Calculated properties

| compound | space group | case | theory | remark | top zone-centre optical mode [1/cm] |
|---|---|---|---|---|---|
| ordered Zr0.75Ti0.25S2 | R-3m, no. 166 | under an applied pressure of 4 GPa | PET-OMAD-S+D3(BJ) (machine-learned potential) | without LO-TO splitting | 366 |
| Y2AsTe | R-3m, no. 166 | - | PBEsol | without LO-TO splitting | 214 |
| BiGaSeTe2 | R-3m, no. 166 | - | rVV10 | without LO-TO splitting | 163 |
| Sn3Ge2Se10 | P-3m1 | - | rVV10 | without LO-TO splitting | 230 |
| Nb4Co3Ir | I4/mmm, no. 139 | uniaxial [110] strain of -1.5% | r2SCAN | without LO-TO splitting | 274 |
| HfMoSn | I4/mmm | - | PBEsol | without LO-TO splitting | 236 |
| Cd3Sc3Sb3SeS2 | Cm | - | PET-OMat-S (machine-learned potential) | without LO-TO splitting | 320 |
| Rb2ZnI3Cl | Immm | - | PBEsol | without LO-TO splitting | 148 |
| TlGa3Al2P6 | P3m1 | - | PBEsol | without LO-TO splitting | 451 |
| Ta3Cr2 | I4/mmm, no. 139 | lattice fixed to that of Ta3Mo2 | PET-OMat-S (machine-learned potential) | without LO-TO splitting | 225 |
| Zn3Cd2In2S8 | F222 | - | HSE06 | without LO-TO splitting | 336 |
| ordered Sc0.2Ga0.8N | I-4m2, no. 119 | - | r2SCAN | without LO-TO splitting | 733 |